[LAK on r2SCAN geometries] a-InGaZnO4 (low density, 4.75 g/cc), O atom (bonded to 2 In and 1 Ga; 3.44 Å from the defect) at an O vacancy holding two H (charge +2; as one H on metal and a hydroxyl; the missing O was bonded to 2 In and 1 Zn; nearest metals In at 2.0 Å, Zn at 2.5 Å, Zn at 2.8 Å, Zn at 3.7 Å and Ga at 4.0 Å) (remark: such values missed their lab check; a learned potential made the glass; includes a lasting rearrangement of the glass): quadrupole coupling C_Q of ¹⁷O = 5.43 MHz
[r²SCAN] amorphous In-Ga-Zn oxide (In:Ga:Zn = 4:1:1), O atom (bonded to 2 In, 1 Ga and 1 Zn; 3.74 Å from the defect) at interstitial H (charge -1; as H on metal; nearest metals In at 1.9 Å, Zn at 2.0 Å, In at 2.0 Å, Ga at 3.2 Å and In at 3.5 Å) (remark: such values missed their lab check; a learned potential made the glass; usually not the lowest form at this charge): quadrupole coupling C_Q of ¹⁷O = 2.57 MHz, field-gradient asymmetry η = 0.76